Task: estimate the DFT (r2SCAN) result for BaMg2CrN4 in Pmn21.
Answer: energy separation between the two highest valence bands 0.04 eV

Task: estimate the DFT (r2SCAN) result for KHSi2O5 in Pnma.
Answer: energy separation between the two highest valence bands 0.00 eV

Task: estimate the DFT (r2SCAN) result for CdSeO4·H2O in P21/c.
Answer: energy separation between the two highest valence bands 0.04 eV

Task: estimate the r²SCAN+rVV10 result for ordered BaSe0.2S0.8 in Immm.
Answer: energy separation between the two highest valence bands 0.00 eV

Q: What does r²SCAN+rVV10 give for C18H22Cl4N6O4Pt in P-1?
A: The energy separation between the two highest valence bands is 0.31 eV.

Task: estimate the DFT (r2SCAN) result for YScO2S in P4mm.
Answer: energy separation between the two highest valence bands 0.00 eV

Q: What does r²SCAN+rVV10 give for TlIBr2 in R-3m?
A: The energy separation between the two highest valence bands is 0.00 eV.

Task: estimate the r²SCAN+rVV10 result for WMo3Se2S6 in P-6m2.
Answer: energy separation between the two highest valence bands 0.06 eV

Q: What does r²SCAN+rVV10 give for C18H11ClN2S in P-1?
A: The energy separation between the two highest valence bands is 0.05 eV.

Task: estimate the DFT (r2SCAN) result for Pm2O3 in C2/m.
Answer: energy separation between the two highest valence bands 0.00 eV

Q: What does DFT (r2SCAN) give for K2Li2PdO4 in C2/m?
A: The energy separation between the two highest valence bands is 0.00 eV.

Task: estimate the r²SCAN+rVV10 result for C4H4O4 in Pc.
Answer: energy separation between the two highest valence bands 0.09 eV

Q: What does DFT (r2SCAN) give for BaPaTaO6 in P-31c?
A: The energy separation between the two highest valence bands is 0.00 eV.

Task: estimate the DFT (r2SCAN) result for graphitic zinc oxide.
Answer: energy separation between the two highest valence bands 0.00 eV

Q: What does r²SCAN+rVV10 give for Rb2NaBi in P63/mmc?
A: The energy separation between the two highest valence bands is 0.00 eV.

Task: estimate the DFT (r2SCAN) result for K5ReO6 in C2/m.
Answer: energy separation between the two highest valence bands 0.00 eV

Q: What does DFT (r2SCAN) give for SrBi6O4(PO4)4 in P-1?
A: The energy separation between the two highest valence bands is 0.01 eV.

Task: estimate the r²SCAN+rVV10 result for Sr2HgAsP in Cmc21.
Answer: energy separation between the two highest valence bands 0.12 eV

Task: estimate the r²SCAN+rVV10 result for C15H13Cl2N5Zn in C2/c.
Answer: energy separation between the two highest valence bands 0.00 eV

Task: estimate the DFT (r2SCAN) result for Rb2Zn2TeO6 in C2/m.
Answer: energy separation between the two highest valence bands 0.21 eV

Task: estimate the DFT (r2SCAN) result for ordered Sr0.5Ca0.5O2 in C2/m.
Answer: energy separation between the two highest valence bands 0.29 eV

Task: estimate the r²SCAN+rVV10 result for C10H20Cl3NbO2 in P-1.
Answer: energy separation between the two highest valence bands 0.00 eV

Q: What does r²SCAN+rVV10 give for P-phase copper(I) tetrathiomolybdate?
A: The energy separation between the two highest valence bands is 0.00 eV.

Q: What does r²SCAN+rVV10 give for C22H14F2 in P-1?
A: The energy separation between the two highest valence bands is 0.00 eV.

Task: estimate the DFT (r2SCAN) result for BaSr2TeO6 in P21/c.
Answer: energy separation between the two highest valence bands 0.00 eV

Q: What does DFT (r2SCAN) give for magnesium orthotellurate in R-3?
A: The energy separation between the two highest valence bands is 0.12 eV.

Q: What does r²SCAN+U give for cobalt(III) oxide in Pbcn?
A: The energy separation between the two highest valence bands is 0.00 eV.

Task: estimate the r²SCAN+rVV10 result for Rb2RaBr4 in I-42d.
Answer: energy separation between the two highest valence bands 0.00 eV

Task: estimate the DFT (r2SCAN) result for Cs2Cd2O3 in P21/c.
Answer: energy separation between the two highest valence bands 0.06 eV

Task: estimate the DFT (r2SCAN) result for LiCaNb2O6F in I-4m2.
Answer: energy separation between the two highest valence bands 0.07 eV

Task: estimate the r²SCAN+rVV10 result for K2CuSb in Cmcm.
Answer: energy separation between the two highest valence bands 0.38 eV

Q: What does r²SCAN+rVV10 give for Cs3Pb2CdCl9 in P-3m1?
A: The energy separation between the two highest valence bands is 0.99 eV.